DFT results

According to DFT-r2SCAN, the 12 O atoms (those within 4 Å of the defect) at an O vacancy holding one H (charge -1; as H on metal; the missing O was bonded to 2 In, 1 Ga and 1 Zn; nearest metals Zn at 1.9 Å, Ga at 2.0 Å, In at 2.6 Å, In at 2.8 Å and Ga at 3.2 Å) in low-density a-InGaZnO₄ (ρ = 5.53 g/cm³) (remark: not checked against measurements; a learned potential made the glass; metals trap two of the electrons, and in HSE06 such forms are almost never as stable as charge +1; without the cell's charged background, about 0.2 eV higher per unit of positive charge) has an average initial-state O 1s core-level binding energy shift relative to the same atoms in the defect-free structure of 0.02 eV.